Calculated properties

r²SCAN-D4/SMD//B3LYP-D4 with no outer waters and a literature proton hydration energy predicts that the aqueous half-reaction [MoOF4(H2O)] + e⁻ ⇌ [MoOF4(H2O)]⁻ (remark: the same calculation in ωB97M-V/SMD missed its lab check; the method's mean absolute error on like measurements is 0.26 V) has a standard reduction potential vs SHE of 0.52 V.